DFT results

* AuCu6Sn5 (space group P-6m2, no. 187), neutral vacant copper site (site 2 of 3), 36-atom host supercell: HSE06 density of states within about 0.4 eV of the Fermi level 0.306 states/eV per atom
* Ge2PtS2Te2 (space group C2/m), sheet, 3 layers: r2SCAN electron affinity 5.08 eV
* CrPdAs(10-10) surface (space group P-62m, no. 189), 5.6 Å thick: r2SCAN density of states within about 0.2 eV of the Fermi level 0.517 states/eV per atom, spin polarisation near the Fermi level 56.22 %, largest spin moment on one atom 3.772 μB
* RbNaMg2Bi2 (space group P4mm), neutral Na vacancy, 24-atom cell: r²SCAN+D3(BJ)-ATM theoretical widest gap near the Fermi level 0.773 eV, theoretical gap between filled and empty levels 0.000 eV